compound & symmetry & case & method & remark & result \\
\hline
SiCl2 adsorbed on Mo(110) & - & - & rev-vdW-DF2 & - & change in zero-point vibrational energy (ZPVE) upon adsorption 0.03 eV; net Bader charge of the adsorbate -0.69 e; work function shift on adsorption at 1 adsorbate per 1.12 nm² -0.06 eV; top harmonic vibrational frequency of the adsorbed species 381 1/cm \\
the 180° domain wall on (21-30) in wurtzite CuI & - & an IDB* with a kink every 2½ cells, whose step moves those kinks, at -3% biaxial strain across the polar axis & r2SCAN+rVV10 & - & average length of the bonds formed by Cu within a ferroelectric domain 2.562 Å; average length of the bonds formed by Cu at the domain boundary 2.596 Å \\
layered hexagonal Al$_{0.67}$Sc$_{0.33}$N (layers constrained to be planar) co-doped with 4.17% Ca on the cation sublattice and 4.17% O on the anion sublattice & - & fully relaxed, single Al$_{30}$Sc$_{16}$Ca$_{2}$N$_{46}$O$_{2}$ SQS & HSE06 on r2SCAN+rVV10 geometries & this method missed its lab check & computed E$_{gap}$ (counting any defect levels) 2.74 eV \\
Rh & Fm-3m & O trapped at a vacancy, vacancies in equilibrium, under 1 bar each of H2O and H2, if no compound forms & DFT (r2SCAN) & not checked against measurements & common logarithm of the equilibrium O-to-host atom ratio in solid solution at 100 °C -50.0; common logarithm of the equilibrium O-to-host atom ratio in solid solution at 400 °C -28.2; common logarithm of the equilibrium O-to-host atom ratio in solid solution at 800 °C -17.9 \\
free-standing HfO$_{2}$ slab (parent phase: polar orthorhombic Pca21, orientation: (110), cation layers: 8) & - & polar axis ∥ c, biaxial strain ε = -3%, uncapped & r2SCAN+rVV10 & not checked against measurements; it may have no barrier to the lower form; only metastable & polar displacement in the middle of the film as a fraction of the bulk value, along the bulk displacement direction 95 %; magnitude of the cation off-centring relative to the anions, parallel to the surface, at the centre of the film 0.303 Å; magnitude of the cation off-centring relative to the anions, perpendicular to the surface, at the centre of the film 0.000 Å \\
CoSi$_{2}$ & Fm-3m, no. 225 & interstitial Ta & PBEsol + defect scattering theory & not checked against measurements & Δρ$_{0}$/c in the dilute limit 8.61 μΩ cm per at.% \\
AsH$_{3}$ adsorbed on dehydrated a-SiO$_{2}$ with strained, exposed Si sites and a free OH density of 1.4 nm⁻² & - & molecularly adsorbed at 0.69 per nm² & HSE06-D3//r2SCAN+rVV10 & the same calculation in r2SCAN+rVV10 missed its lab check; one small patch, and a learned potential made the glass; the surface is metastable, as it has a lower form & energy of adsorption, negative when adsorption is favorable -0.50 eV \\
hydroxylated (0001) surface of α-Al$_{2}$O$_{3}$ with a bridging OH density of 15.3 nm⁻² & - & surface O atom (bonded to H and 2 Al, and to Mo of the adsorbate; level with the adsorbate-free surface's top heavy atom) beside the adsorbed product of the step O-H* + O-MoF5* → (O)2MoF4* + HF (earlier: MoF6 binds at O-H and loses F as HF), surface coverage 0.73 nm⁻² & r2SCAN ΔSCF on r2SCAN+rVV10 geometries & its lab check passed, but had no case like this; the product may have lower forms & O 1s BE (vs. E$_{vac}$ of the adsorbate-free surface, one-point calibration to experiment) 536.35 eV; ΔBE(O 1s) vs. the substrate peak 2.11 eV; O 1s core-level shift excluding final-state screening, relative to the same line of the substrate 1.67 eV; final-state contribution to the O 1s core-level shift relative to the substrate peak 0.44 eV \\